DFT results

| Compound | Space group | System | observed | Method | Result |
|---|---|---|---|---|---|
| 2H-SiC | P63mc | (10-10) surface, 8.0 Å film, hydrogen-capped | - | HSE06@PBE | ionization potential 5.59 eV |
| hcp iridium(10-10) | P63/mmc, no. 194 | slab thickness = 14.3 Å | Ir (Fm-3m): work function = 5.3 eV (polycrystal, Richardson value with fitted prefactor, thermionic emission) | r²SCAN+rVV10 | work function 5.57 eV |